Formula & Case & Functional & Remark & Bond strength (BDE, 0 K) [eV] \\
\hline
gas-phase dissociation SiMe3(OMe) → SiMe3 + OCH3 & - & ωB97M-V//ωB97X-D3(BJ) & not checked against measurements & 5.07 \\
gas-phase dissociation MoCl3(OiPr) → MoCl3 + OiPr & - & ωB97M-V//ωB97X-D3(BJ) & not checked against measurements & 3.34 \\
the gas-phase dissociation AlHPh → AlH + Ph & - & PBE0-D3(BJ)//ωB97X-D3(BJ) & not checked against measurements & 2.48 \\
cleavage of the Ge(NH$_{2}$)$_{3}$–Cl bond in gas-phase GeCl(NH$_{2}$)$_{3}$ & - & ωB97M-V//ωB97X-D3(BJ) & not checked against measurements & 4.27 \\
gas-phase dissociation SnMe2(OH)2 → SnMe2(OH) + OH & - & PBE0-D3(BJ)//ωB97X-D3(BJ) & not checked against measurements & 3.90 \\
gas-phase dissociation GeMe(OMe)2 → GeMe(OMe) + OCH3 & - & PBE0-D3(BJ)//ωB97X-D3(BJ) & not checked against measurements & 2.07 \\
gas-phase dissociation Hf(OMe)4(CO) → Hf(OMe)4 + CO & - & ωB97M-V//ωB97X-D3(BJ) & not checked against measurements & 0.10 \\
the gas-phase dissociation ReO2(OMe) → ReO(OMe) + O & - & CCSD(T)//ωB97X-D3(BJ) & not checked against measurements; some of this molecule's thresholds have a large triples correction & 7.00 \\
cleavage of the CF$_{3}$CF$_{2}$CO–F bond in gas-phase C$_{2}$F$_{5}$COF & parent molecule: pentafluoropropionyl fluoride & r²SCAN-D4//ωB97X-D3(BJ) & not checked against measurements & 5.02 \\
the gas-phase dissociation C2F5Br → C2F5 + Br & parent molecule: bromopentafluoroethane & PBE0-D3(BJ)//ωB97X-D3(BJ) & not checked against measurements & 2.82 \\
the gas-phase dissociation Ge(NH2)2 → Ge(NH2) + NH2 & - & ωB97M-V//ωB97X-D3(BJ) & not checked against measurements & 3.60 \\
the gas-phase dissociation TiPhCl3 → TiPhCl2 + Cl & - & B2GP-PLYP-D3(BJ)//ωB97X-D3(BJ) & not checked against measurements & 4.32 \\
cleavage of the RhF–O bond in gas-phase RhOF & - & r²SCAN-D4//ωB97X-D3(BJ) & not checked against measurements; an electronic state is unsure & 4.53 \\
the gas-phase dissociation MnCpF → MnCp + F & - & B2GP-PLYP-D3(BJ)//ωB97X-D3(BJ) & not checked against measurements & 5.44 \\
gas-phase dissociation WO2(NMe2)2 → WO(NMe2)2 + O & - & B2GP-PLYP-D3(BJ)//ωB97X-D3(BJ) & not checked against measurements & 7.28 \\
gas-phase dissociation Mg(NH2)(NEtMe) → Mg(NH2) + NEtMe & - & CCSD(T)//ωB97X-D3(BJ) & not checked against measurements & 3.07 \\
gas-phase dissociation Ru(chd) → Ru + chd & chd: 1,3-cyclohexadiene & PBE0-D3(BJ)//ωB97X-D3(BJ) & not checked against measurements; an atom's spin-orbit lowering may be too small & 2.24 \\
the gas-phase dissociation C2H → CH + C & parent molecule: ethynyl radical & CCSD(T)//ωB97X-D3(BJ) & not checked against measurements & 7.51 \\
the gas-phase dissociation Si(OH)(OMe)3 → Si(OH)(OMe)2 + OCH3 & - & r²SCAN-D4//ωB97X-D3(BJ) & not checked against measurements & 4.95 \\
gas-phase CoO(OH) fragmentation yielding CoO and OH & - & ωB97M-V//ωB97X-D3(BJ) & not checked against measurements & 3.81 \\
cleavage of the BCl(OH$_{2}$)–Cl bond in gas-phase BCl$_{2}$(OH$_{2}$) & - & r²SCAN-D4//ωB97X-D3(BJ) & not checked against measurements; a ligand is only loosely held, with no true bond & 4.14 \\
the gas-phase dissociation Nb(NtBu)H2 → NbH2 + NtBu & - & CCSD(T)//ωB97X-D3(BJ) & not checked against measurements; some of this molecule's thresholds have a large triples correction & 5.99 \\
gas-phase dissociation GeF4(thf) → GeF4 + THF & thf: tetrahydrofuran & PBE0-D3(BJ)//ωB97X-D3(BJ) & not checked against measurements & 0.54 \\
cleavage of the TaH$_{2}$–O bond in gas-phase Ta(O)H$_{2}$ & - & PBE0-D3(BJ)//ωB97X-D3(BJ) & not checked against measurements; a ground state's spin is unsure & 8.29 \\
the gas-phase dissociation V(NMe2)2 → V(NMe2) + NMe2 & - & B2GP-PLYP-D3(BJ)//ωB97X-D3(BJ) & not checked against measurements & 3.28 \\
the gas-phase dissociation RhCp(PMe3) → Rh(PMe3) + Cp & - & PBE0-D3(BJ)//ωB97X-D3(BJ) & not checked against measurements; a ground state's spin is unsure & 2.94 \\
the gas-phase dissociation SF3 → SF2 + F & - & B2GP-PLYP-D3(BJ)//ωB97X-D3(BJ) & not checked against measurements & 2.43 \\
gas-phase dissociation GaCl2(OMe) → GaCl2 + OCH3 & - & r²SCAN-D4//ωB97X-D3(BJ) & not checked against measurements & 3.40 \\
gas-phase TeO$_{2}$(OH)$_{2}$ fragmentation yielding TeO$_{2}$(OH) and OH & - & CCSD(T)//ωB97X-D3(BJ) & not checked against measurements & 3.00 \\
gas-phase dissociation YCl2(OEt) → YCl(OEt) + Cl & - & ωB97M-V//ωB97X-D3(BJ) & not checked against measurements & 5.36 \\
gas-phase dissociation HfF4(PMe3) → HfF4 + PMe3 & - & ωB97M-V//ωB97X-D3(BJ) & not checked against measurements & 0.90 \\
cleavage of the CuCl–Br bond in gas-phase CuClBr & - & B2GP-PLYP-D3(BJ)//ωB97X-D3(BJ) & not checked against measurements; the double hybrid and the other functionals disagree & 1.35 \\